Calculated properties

Within r2SCAN, Gd6Zn23 in Fm-3m, No. 225 is found to have an electric field gradient V_zz at Gd of 16.1 ×10²¹ V/m², an asymmetry parameter of the electric field gradient at Gd of 0.03, an unsigned quadrupole coupling constant (QCC) of Gd of 496 MHz and a highest-frequency Gd NQR line of 248 MHz.

Ti4C3As in P63/mmc was studied in r2SCAN (remark: metallic, and in good metals electrons carry most of the heat), where its B/G equals 1.82, its longitudinal speed of sound equals 8.31 km/s, its transverse wave speed c_T equals 4.68 km/s, its Debye velocity equals 5.20 km/s, its T_Debye equals 683 K and its theoretical minimum κ_L equals 1.9 W m⁻¹ K⁻¹.

Within HSE06, BaSrZnSe3 in Pnma is found to have a calculated band gap of 2.71 eV.

Within r2SCAN+rVV10, Rb3Pu2HfS6 in C2/m is found to have an electric field gradient V_zz at Hf of -1.20 ×10²¹ V/m², an asymmetry parameter of the electric field gradient at Hf of 0.92, an unsigned quadrupole coupling constant (QCC) of Hf of 97.7 MHz and a highest-frequency Hf NQR line of 19.0 MHz.

Au6MgSb in P4/mmm, No. 123 was studied in r2SCAN, where its interband imaginary permittivity ε″ at 0.5 eV equals 72, its interband imaginary permittivity ε″ at 0.75 eV equals 54, its interband imaginary permittivity ε″ at 1 eV equals 51, its interband imaginary permittivity ε″ at 1.25 eV equals 44, its interband imaginary permittivity ε″ at 1.5 eV equals 31 and its interband imaginary permittivity ε″ at 2 eV equals 15.

CdO in I4/m was studied in r2SCAN, where its electron density-of-states effective mass equals 0.18 mₑ, its effective conduction band density of states (300 K) equals 1.8e+18 cm⁻³, its E_CB2 − E_CB1 equals 4.31 eV, its valence-band hole effective mass equals 1.7 mₑ, its m_h* (DOS) equals 3.2 mₑ and its N_V (300 K) equals 1.4e+20 cm⁻³.

Within r2SCAN+rVV10, Cl4GaTl in Pnma, No. 62 is found to have a m_h* along a of 1.5 mₑ, a c-axis hole mass m_h,c of 4.8 mₑ and a hole effective mass along the b axis of 7.4 mₑ.

Pr2Ge2O7 in P1 was studied in r2SCAN, where its electron density-of-states effective mass equals 0.45 mₑ, its effective conduction band density of states (300 K) equals 7.6e+18 cm⁻³, its E_CB2 − E_CB1 equals 0.73 eV, its valence-band hole effective mass equals 12 mₑ, its m_h* (DOS) equals 13 mₑ and its N_V (300 K) equals 1.2e+21 cm⁻³.